Computed values

| compound | system | theory | remark | result |
|---|---|---|---|---|
| methylated amorphous SiO2 with 2.8 × 10¹⁴ Si-CH3/cm² and 1.4 × 10¹⁴ OH/cm² (SiOCH model) | Mo(CO)6 adsorbed, 10 Pa gas pressure, 1.45 nm² cell | transition-state theory on ωB97M-V//r2SCAN+rVV10 | not checked against measurements; one patch of a glass that a learned potential made; the slab may have a lower form | log10 of the equilibrium fractional coverage of the molecular (non-dissociated) precursor state at 250 °C, ignoring its reactions -7.7 |
| reaction HiPr-amd* → iPr-amd* + H* on Co/Si-terminated CoSi(100) | HiPr-amd: N,N'-diisopropylacetamidine, iPr-amd: N,N'-diisopropylacetamidinate | optB88-vdW//rev-vdW-DF2 | not checked against measurements | reaction energy for separately adsorbed reactants and products -0.37 eV |